Calculated properties

| compound | system | theory | remark | surface energy [J/m²] |
|---|---|---|---|---|
| (001)-oriented surface of orthorhombic Pca21 Hf0.5Zr0.5O2 | polar axis c, bare, lowest termination found, mean of both sides, with O²⁻ added on the polarization's positive face and O²⁻ taken off on its negative one | r2SCAN+rVV10 | not checked against measurements | 2.22 |